vulcanite CuTe (Pmmn), crystal structure from r²SCAN, cell edges a, b, c in order of increasing length / HSE06 (remark: without dispersion, so weakly bound layers or chains may lie too far apart; the lattice has imaginary phonons at 295 K in one or more functionals) / ballistic-limit conductance per cross-sectional area, current crossing the (111) plane 0.604 ×10¹⁵ S/m²
beta-WB (Cmcm) / HSE06 (remark: not checked against measurements) / ballistic-limit conductance per cross-sectional area, current crossing the (111) plane 1.03 ×10¹⁵ S/m² / orientation-averaged ballistic conductance per unit area 1.02 ×10¹⁵ S/m²
L11 PtCu (R-3m) / r2SCAN with spin–orbit coupling (remark: not checked against measurements) / ballistic-limit conductance per cross-sectional area, current crossing the (0001) plane 0.449 ×10¹⁵ S/m² / ballistic-limit conductance per cross-sectional area, current crossing the (101̄0) plane 0.927 ×10¹⁵ S/m² / ballistic-limit conductance per cross-sectional area, current crossing the (112̄0) plane 0.970 ×10¹⁵ S/m² / ballistic-limit conductance per cross-sectional area, current crossing the (101̄1) plane 0.930 ×10¹⁵ S/m² / orientation-averaged ballistic conductance per unit area 0.839 ×10¹⁵ S/m²
YPd5Al2 (I4/mmm), r2SCAN structure / LAK / ballistic-limit conductance per cross-sectional area, current crossing the (001) plane 0.230 ×10¹⁵ S/m² / ballistic-limit conductance per cross-sectional area, current crossing the (100) plane 0.380 ×10¹⁵ S/m² / ballistic-limit conductance per cross-sectional area, current crossing the (110) plane 0.430 ×10¹⁵ S/m² / ballistic-limit conductance per cross-sectional area, current crossing the (101) plane 0.379 ×10¹⁵ S/m² / ballistic-limit conductance per cross-sectional area, current crossing the (111) plane 0.423 ×10¹⁵ S/m²
Sr₃Au₂ (R3̄), at the r2SCAN equilibrium geometry / HSE06 / ballistic-limit conductance per cross-sectional area, current crossing the (0001) plane 0.261 ×10¹⁵ S/m² / ballistic-limit conductance per cross-sectional area, current crossing the (101̄0) plane 0.198 ×10¹⁵ S/m² / ballistic-limit conductance per cross-sectional area, current crossing the (112̄0) plane 0.200 ×10¹⁵ S/m² / ballistic-limit conductance per cross-sectional area, current crossing the (101̄1) plane 0.210 ×10¹⁵ S/m²
BaNi₂P₂ (I4/mmm), at the r2SCAN equilibrium geometry / r2SCAN / ballistic-limit conductance per cross-sectional area, current crossing the (001) plane 0.373 ×10¹⁵ S/m² / ballistic-limit conductance per cross-sectional area, current crossing the (100) plane 0.827 ×10¹⁵ S/m² / ballistic-limit conductance per cross-sectional area, current crossing the (110) plane 0.824 ×10¹⁵ S/m² / ballistic-limit conductance per cross-sectional area, current crossing the (101) plane 0.806 ×10¹⁵ S/m² / ballistic-limit conductance per cross-sectional area, current crossing the (111) plane 0.812 ×10¹⁵ S/m²
Ca3Au (Pnma), r2SCAN structure, axes c < a < b / HSE06 / ballistic-limit conductance per cross-sectional area, current crossing the (001) plane 0.378 ×10¹⁵ S/m² / ballistic-limit conductance per cross-sectional area, current crossing the (100) plane 0.333 ×10¹⁵ S/m² / ballistic-limit conductance per cross-sectional area, current crossing the (010) plane 0.377 ×10¹⁵ S/m² / ballistic-limit conductance per cross-sectional area, current crossing the (110) plane 0.368 ×10¹⁵ S/m² / ballistic-limit conductance per cross-sectional area, current crossing the (101) plane 0.342 ×10¹⁵ S/m² / ballistic-limit conductance per cross-sectional area, current crossing the (011) plane 0.386 ×10¹⁵ S/m²
LuPt₂Si (Pnma), crystal structure from r²SCAN, lattice constants ordered c < b < a / r2SCAN / ballistic-limit conductance per cross-sectional area, current crossing the (111) plane 0.341 ×10¹⁵ S/m²
hexagonal VSi₂ / r2SCAN (remark: not checked against measurements) / ballistic-limit conductance per cross-sectional area, current crossing the (0001) plane 0.407 ×10¹⁵ S/m² / ballistic-limit conductance per cross-sectional area, current crossing the (101̄0) plane 0.404 ×10¹⁵ S/m² / ballistic-limit conductance per cross-sectional area, current crossing the (112̄0) plane 0.409 ×10¹⁵ S/m² / ballistic-limit conductance per cross-sectional area, current crossing the (101̄1) plane 0.437 ×10¹⁵ S/m² / orientation-averaged ballistic conductance per unit area 0.428 ×10¹⁵ S/m²
orthorhombic PdGe, r²SCAN meta-GGA geometry, axes labelled c, a, b from longest to shortest / LAK / ballistic-limit conductance per cross-sectional area, current crossing the (001) plane 0.407 ×10¹⁵ S/m² / ballistic-limit conductance per cross-sectional area, current crossing the (100) plane 0.539 ×10¹⁵ S/m² / ballistic-limit conductance per cross-sectional area, current crossing the (010) plane 0.487 ×10¹⁵ S/m² / ballistic-limit conductance per cross-sectional area, current crossing the (110) plane 0.523 ×10¹⁵ S/m² / ballistic-limit conductance per cross-sectional area, current crossing the (101) plane 0.519 ×10¹⁵ S/m² / ballistic-limit conductance per cross-sectional area, current crossing the (011) plane 0.481 ×10¹⁵ S/m²
MoAl₁₂ (Im3̄), at the r2SCAN equilibrium geometry / HSE06 / ballistic-limit conductance per cross-sectional area, current crossing the (001) plane 0.315 ×10¹⁵ S/m² / ballistic-limit conductance per cross-sectional area, current crossing the (110) plane 0.330 ×10¹⁵ S/m² / ballistic-limit conductance per cross-sectional area, current crossing the (111) plane 0.325 ×10¹⁵ S/m²
ZrCuSn (Pnma), r²SCAN meta-GGA geometry, axes labelled c, a, b from longest to shortest / PBEsol / ballistic-limit conductance per cross-sectional area, current crossing the (111) plane 0.342 ×10¹⁵ S/m²
L10 PtZn, at the r2SCAN equilibrium geometry / HSE06 / ballistic-limit conductance per cross-sectional area, current crossing the (001) plane 0.863 ×10¹⁵ S/m² / ballistic-limit conductance per cross-sectional area, current crossing the (100) plane 0.644 ×10¹⁵ S/m² / ballistic-limit conductance per cross-sectional area, current crossing the (110) plane 0.586 ×10¹⁵ S/m² / ballistic-limit conductance per cross-sectional area, current crossing the (101) plane 0.712 ×10¹⁵ S/m² / ballistic-limit conductance per cross-sectional area, current crossing the (111) plane 0.665 ×10¹⁵ S/m²
CoSn-type RhPb / RPBE (remark: not checked against measurements; the lattice has imaginary phonons at 295 K in one or more functionals) / ballistic-limit conductance per cross-sectional area, current crossing the (0001) plane 0.806 ×10¹⁵ S/m² / ballistic-limit conductance per cross-sectional area, current crossing the (101̄0) plane 0.232 ×10¹⁵ S/m² / ballistic-limit conductance per cross-sectional area, current crossing the (112̄0) plane 0.238 ×10¹⁵ S/m² / ballistic-limit conductance per cross-sectional area, current crossing the (101̄1) plane 0.616 ×10¹⁵ S/m² / orientation-averaged ballistic conductance per unit area 0.468 ×10¹⁵ S/m²
YMgZn (P6̄2m), at the r2SCAN equilibrium geometry / r2SCAN / ballistic-limit conductance per cross-sectional area, current crossing the (0001) plane 0.623 ×10¹⁵ S/m² / ballistic-limit conductance per cross-sectional area, current crossing the (101̄0) plane 0.316 ×10¹⁵ S/m² / ballistic-limit conductance per cross-sectional area, current crossing the (112̄0) plane 0.318 ×10¹⁵ S/m² / ballistic-limit conductance per cross-sectional area, current crossing the (101̄1) plane 0.580 ×10¹⁵ S/m²
LaCu₂ (P6/mmm), at the r2SCAN equilibrium geometry / HSE06 / ballistic-limit conductance per cross-sectional area, current crossing the (0001) plane 0.488 ×10¹⁵ S/m² / ballistic-limit conductance per cross-sectional area, current crossing the (101̄0) plane 0.686 ×10¹⁵ S/m² / ballistic-limit conductance per cross-sectional area, current crossing the (112̄0) plane 0.710 ×10¹⁵ S/m² / ballistic-limit conductance per cross-sectional area, current crossing the (101̄1) plane 0.638 ×10¹⁵ S/m²